1. monoclinic Li2SnGeTe4 (Cm): LDA volume 28 Å³ per atom
2. monoclinic V3W2 (C2/m): PBEsol volume 14 Å³ per atom
3. hexagonal Ti6NiBi2 (P-62m): HSE06 volume 18 Å³ per atom
4. trigonal Mn6O (P-31m), -0.75% uniaxial strain parallel to [11-20]: CHGNet 0.3.0 (machine-learned potential) (remark: doubtful: it relaxed to a cell whose proportions differ from the given one's by over 8%) volume 10 Å³ per atom